InGaZnO4 quenched into the amorphous state at 3 K ps⁻¹, O atom (neighbours Zn at 1.92 Å (which has 4 O), Zn at 1.94 Å (4 O), Zn at 2.12 Å (4 O), In at 2.12 Å (5 O)), quenched sample no. 4, free of defects by LAK ΔSCF on r²SCAN geometries (remark: not checked against measurements; a learned potential made the glass) => oxygen 1s core-level binding energy minus its mean value in the film without defects 0.17 eV